HISS run on ZnPtTi (space group P4/nmm) finished: V/N = 16 Å^3/atom